First-principles data

| Crystal | Space group | Method | Remark | Alloy formation enthalpy from the Pca21 parent compounds IrAsTe and IrSbTe [meV/atom] |
|---|---|---|---|---|
| Ir4SbAs3Te4 | P1 | LAK | doubtful: it includes the strain energy of another functional's geometry | 19.70 |